Q: What does transition-state theory on ωB97M(2)//ωB97M-V give for the gas-phase reaction HfCl3(OiPr) → HfHCl3 + Me2CO (remark: not checked against measurements; the saddle lies below the separated products)?
A: The log10 of the high-pressure rate constant in s⁻¹ (400 °C) is -2.2.